First-principles data

When In4Te5O [Cm] is calculated with SevenNet-l3i5+D3(BJ) (machine-learned potential), the shear modulus (Hill average) is 9.88 GPa, the Young's modulus (Hill average) is 25.11 GPa, the Poisson's ratio (Hill average) is 0.271, the longitudinal speed of sound in a polycrystal is 2.388 km/s, the transverse speed of sound in a polycrystal is 1.339 km/s and the elastic Debye temperature is 137.6 K. When orthorhombic Cd2HgS2Se [#44] is calculated with Stillinger-Weber (force field), the shear modulus (Hill average) is 32.13 GPa, the Young's modulus (Hill average) is 81.62 GPa, the Poisson's ratio (Hill average) is 0.270, the longitudinal speed of sound in a polycrystal is 4.096 km/s, the transverse speed of sound in a polycrystal is 2.298 km/s and the elastic Debye temperature is 257.5 K. When tetragonal CoNiCu2 [#99] is calculated with SevenNet-l3i5 (machine-learned potential), the shear modulus (Hill average) is 71.06 GPa, the Young's modulus (Hill average) is 190.5 GPa, the elastic constant C11 is 314.0 GPa, the elastic constant C12 is 106.0 GPa, the elastic constant C13 is 167.1 GPa and the elastic constant C33 is 291.4 GPa. We ran PBE+D3(BJ) on Hf2SSe3 [P3m1] and found that its shear modulus (Hill average) is 27.26 GPa, its Young's modulus (Hill average) is 65.95 GPa, its elastic constant C11 is 127.7 GPa, its elastic constant C12 is 24.89 GPa and its elastic constant C13 is 8.98 GPa. When rhombohedral Mg2Cd2SeTe3 [#160] is calculated with PET-MAD-S 1.6 (machine-learned potential), the shear modulus (Hill average) is 13.13 GPa, the Young's modulus (Hill average) is 35.36 GPa, the elastic constant C11 is 59.45 GPa, the elastic constant C12 is 28.94 GPa, the elastic constant C13 is 26.14 GPa and the elastic constant C33 is 65.02 GPa. We ran PBEsol on trigonal CdZnS2 [#156] and found that its shear modulus (Hill average) is 23.33 GPa, its Young's modulus (Hill average) is 62.74 GPa, its elastic constant C11 is 95.59 GPa, its elastic constant C12 is 51.74 GPa and its elastic constant C13 is 46.96 GPa. We ran LDA on rhombohedral InGaSeTe [#160] and found that its shear modulus (Hill average) is 14.46 GPa, its Young's modulus (Hill average) is 37.03 GPa, its elastic constant C11 is 70.62 GPa, its elastic constant C12 is 20.66 GPa, its elastic constant C13 is 14.68 GPa and its elastic constant C33 is 32.37 GPa. When In2AsSb [P3m1] is calculated with PBEsol, the shear modulus (Hill average) is 21.97 GPa, the Young's modulus (Hill average) is 57.18 GPa, the elastic constant C11 is 80.71 GPa, the elastic constant C12 is 33.98 GPa, the elastic constant C13 is 28.24 GPa and the elastic constant C33 is 89.02 GPa. We ran r2SCAN on CuAu-ordered InGaSb2 [#115] and found that its shear modulus (Hill average) is 26.87 GPa, its Young's modulus (Hill average) is 67.75 GPa, its elastic constant C11 is 86.90 GPa, its elastic constant C12 is 19.27 GPa, its elastic constant C13 is 34.64 GPa and its elastic constant C33 is 73.26 GPa. We ran PET-OMAD-S (machine-learned potential) on cubic Li3Zn [#225] and found that its shear modulus (Hill average) is 8.67 GPa, its Young's modulus (Hill average) is 23.33 GPa, its elastic constant C11 is 27.76 GPa, its elastic constant C12 is 23.83 GPa, its elastic constant C44 is 20.43 GPa and its Poisson's ratio (Hill average) is 0.345. When tetragonal TiTaNbRu9 [#99] is calculated with MACE-MPA-0 (machine-learned potential), the shear modulus (Hill average) is 93.07 GPa, the Young's modulus (Hill average) is 247.9 GPa, the elastic constant C11 is 334.4 GPa, the elastic constant C12 is 202.1 GPa, the elastic constant C13 is 203.5 GPa and the elastic constant C33 is 325.8 GPa. When rhombohedral Au2C3I [#166] is calculated with SevenNet-l3i5 (machine-learned potential), the shear modulus (Hill average) is 34.61 GPa, the Young's modulus (Hill average) is 94.62 GPa, the elastic constant C11 is 178.4 GPa, the elastic constant C12 is 90.19 GPa, the elastic constant C13 is 100.6 GPa and the elastic constant C33 is 135.8 GPa.